First-principles data

compound, symmetry, system, functional, formation energy at the VBM for charge state 0 [eV], formation energy at the VBM for charge state -1 [eV]
tetragonal CuYOSe, #129, "Y-site Mg, in the growth that favours it most", r2SCAN with HSE06 band edges, 1.47, 1.51